| Formula | Symmetry | Theory | Result |
|---|---|---|---|
| BiAlSe$_2$F$_4$ | No. 12 | r2SCAN+rVV10 | net magnetization 0.0 Bohr magnetons per atom |
| manganese vanadium fluoride Mn$_2$VF$_6$ | No. 162 | r2SCAN+U | calculated band gap E$_g$ 1.8 eV |